According to r²SCAN, tetragonal Sc2P3N7 (P-42_1m) (at a temperature of 600 K) has a phononic part of the thermal conductivity of 4.7 W m⁻¹ K⁻¹, a lattice thermal conductivity without isotope scattering of 4.7 W m⁻¹ K⁻¹, a phonon thermal conductivity for a grain size of 100 nm of 3.7 W m⁻¹ K⁻¹, a lattice thermal diffusivity of 1.4 mm²/s, a constant-volume volumetric heat capacity ρc_v of 3.34 MJ/(m³ K) and a C_v-weighted anharmonic phonon linewidth as % of frequency of 3.0.
At the HSE06+SOC level, hole carriers in rhombohedral TlLuTe2 (R-3m) shows a thermoelectric power at 600 K and a carrier density of 1e+18 cm⁻³ of 368 μV K⁻¹, a thermoelectric power at 600 K and a carrier density of 1e+19 cm⁻³ of 183 μV K⁻¹ and a thermoelectric power at 600 K and a carrier density of 1e+20 cm⁻³ of 61 μV K⁻¹.
At the r²SCAN level, hexagonal Cu6WSiS8 (P6_3mc) (remark: without LO-TO splitting) shows an ω_max(Γ) of 512 cm⁻¹.
According to r²SCAN, Au 4f in tetragonal TiAu4 (I4/m) (reference: gold, in space group 225) has an E_B referred to the Fermi level of 84.68 eV, a ΔBE of 0.68 eV, an initial-state shift of 0.71 eV and a final-state part of the XPS binding energy shift of -0.03 eV.
At the r²SCAN level, hexagonal YGaO3 (P6_3cm) shows a pressure shift rate of the highest-frequency vibrational mode of 4.2 cm-1/GPa, a Grüneisen parameter γ_i of the highest-wavenumber mode of 1.00, a minimum mode Grüneisen parameter for frequencies at or above 50 cm-1 of 0.3 and a modulus of volume elasticity of 171 GPa.
At the HSE06+SOC level, negative charge carriers (e⁻) in trigonal BaZrTeO6 (P-31c) shows a largest ratio of power factor to scattering time at 300 K with a thermopower of at least 100 μV/K in magnitude of 6.0 ×10¹⁰ W/(m K² s).
At the r2SCAN+U and HSE06 level, tetragonal Pr2NiO4 (I4/mmm) shows a largest ω_LO among the polar modes of 743 cm⁻¹.
At the r²SCAN level, monoclinic CuGaSeS (Cc) (at a temperature of 300 K) shows a frequency at 50% cumulative lattice thermal conductivity for 100 nm grains of 51 cm⁻¹ and a frequency at 90% cumulative lattice thermal conductivity for 100 nm grains of 102 cm⁻¹.